Crystal, Symmetry, System, Theory, Remark, Work function Φ [eV]
Ni4Al (001), Imma, 11.9 Å thick, DFT-r2SCAN, doubtful, 4.25
Ti2Ni3Si4 (110), Cmce, 4.7 Å thick, WC, -, 4.54
HfTi2C (100), Cmmm, 9.2 Å thick, mBEEF, -, 4.02
ZrPd7As2, I4/mmm, "(100) surface, 8.1 Å film", vdW-DF2, -, 4.92
MgTiAu4, P4/mmm, "(101) surface, 12.7 Å film", r2SCAN+SOC, -, 4.69
LaY4Al2, -, "(11-20)-oriented film, film thickness ~8 Å, plane indexed on the ordered lattice, In replacing the outermost Al atoms", DFT-r2SCAN, -, 3.38
Nb5In2 (100), C2/m, 14.9 Å thick, GAM, -, 3.64
PtTa2S4Se2, -, "P_Se defect in a sheet, 1/10 substitution", DFT-r2SCAN, doubtful, 5.36
ScNiAl2, -, "(001)-oriented film, thickness ≈ 13 Å", DFT-HSE06, -, 3.98
La2ScTe2S2, I4/mmm, "(100) surface, 4.8 Å film", DFT (LDA), -, 3.78
Ti5WGe2Si2 (010), Cmmm, 4.4 Å thick, DFT-r2SCAN, -, 3.80
Ti4AuIn3 (110), P4/mmm, 4.2 Å thick, DFT-HSE06, -, 4.20
SrCa2Ga2 (100), P4/mbm, 12.3 Å thick, DFT-r2SCAN, -, 2.52
SrIn2Bi, -, "(100)-oriented film, thickness ≈ 10 Å, indices referred to the ordered cell", DFT (LDA), -, 3.68
Mg3Rh2Zn4 (100), C2/m, 4.2 Å thick, DFT-PBEsol, -, 4.04
HfNi2As2 (11-20), P-3m1, 3.9 Å thick, r2SCAN+rVV10, -, 4.79